Calculated properties

crystal & system & method & remark & result \\
\hline
surface reaction HCOOH(ads) → COOH(ads) + H(ads) on Ru(0001) precovered with 1.3 ethylcyclopentadienyl groups per nm² & in-plane cell area 1.59 nm² & harmonic transition-state theory on optB88-vdW//rev-vdW-DF2 & the same calculation in rev-vdW-DF2 missed its lab check on clean surfaces' barriers & log10 k$_{fwd}$ (s⁻¹) at 200 °C 10.4; log10 k$_{fwd}$ (s⁻¹) at 300 °C 10.7; log10 k$_{fwd}$ (s⁻¹) at 400 °C 10.9; log10(k$_{rev}$/s⁻¹) at 300 °C, per site at unit coverages 3.3 \\
decomposition of surface-bound MoCl$_{4}$ to surface-bound MoCl$_{3}$ and chlorine adatom on Mo(321) & - & harmonic transition-state theory on rev-vdW-DF2 & this method missed its lab check on barriers; it probably has a faster way to split; a reactant or product has no intact minimum; further bonds break past the saddle & log10 k$_{fwd}$ (s⁻¹) at 200 °C 11.8; log10 k$_{fwd}$ (s⁻¹) at 300 °C 11.9; log10 k$_{fwd}$ (s⁻¹) at 400 °C 12.0; log10 of the reactive sticking coefficient at 300 °C 0.0 \\